Calculated properties

| formula | symmetry | system | theory | distance between O and its nearest neighbor F in the +1 charge state [Å] | distance between O and its nearest neighbor F in the 0 charge state [Å] | distance between O and its nearest neighbor Mg in the -1 charge state [Å] |
|---|---|---|---|---|---|---|
| rutile MgF2 | P42/mnm | interstitial O | DFT-HSE06 | 1.37 | 1.44 | 2.00 |